Calculated properties

Bi3TeSe3 [P21/m], (010) surface, 6.1 Å film
functional: PBEsol
E_surf: 0.39 J m⁻²

(110) Sc4Te4Se surface [C2/m], d_slab = 3.8 Å
functional: r2SCAN
E_surf: 0.63 J m⁻²

SrAgIn2Sn [I4mm], (100) surface, 4.6 Å film
functional: PBEsol
E_surf: 0.72 J m⁻²

(0001) Ta4Mo surface [R-3m], d_slab = 9.4 Å
functional: EAM (force field)
E_surf: 2.72 J m⁻²

(001) ScAsSe surface [Pnma], d_slab = 9.0 Å
functional: LDA
remark: doubtful: it includes the strain energy of another functional's geometry
E_surf: 0.88 J m⁻²

(11-20) Ti2InN surface [R3m], d_slab = 9.1 Å
functional: PET-MAD-S 1.6 (machine-learned potential)
E_surf: 1.99 J m⁻²

(001) Hf6CuZn5 surface [Immm], d_slab = 13.8 Å
functional: r2SCAN+SOC
remark: doubtful: it includes the strain energy of another functional's geometry
E_surf: 1.92 J m⁻²

CuAuO2 [P63/mmc], (10-10) surface, 12.9 Å film
functional: PBEsol
remark: doubtful
E_surf: 0.41 J m⁻²

(010) MnFeS3 surface [P21/m], d_slab = 4.8 Å
functional: r2SCAN
remark: doubtful
E_surf: 0.63 J m⁻²

(10-10) Ti2CuAl3 surface [P63/mmc], d_slab = 13.3 Å
functional: PET-OMat-S (machine-learned potential)
E_surf: 1.60 J m⁻²

(100) MoSn5 surface [I4/mcm], d_slab = 10.7 Å
functional: r2SCAN
E_surf: 0.74 J m⁻²

(100) MgGaAs surface [C2], d_slab = 11.1 Å
functional: LDA
remark: doubtful: it includes the strain energy of another functional's geometry
E_surf: 0.60 J m⁻²

(001) CsTiTe2 surface [C2/c], d_slab = 11.8 Å
functional: PET-OMat-S+D3(BJ) (machine-learned potential)
E_surf: 0.61 J m⁻²

(110) Ga2GeS surface [I-42d], d_slab = 11.9 Å
functional: PBEsol+D3
remark: doubtful: it includes the strain energy of another functional's geometry
E_surf: 0.81 J m⁻²

(101) Al8Si surface [I4/mmm], d_slab = 7.2 Å
functional: HSE12
remark: doubtful: it includes the strain energy of another functional's geometry
E_surf: 1.03 J m⁻²

(010) PdAu2Sn4 surface [C2/m], d_slab = 10.4 Å
functional: HSE06
remark: doubtful: it includes the strain energy of another functional's geometry
E_surf: 0.82 J m⁻²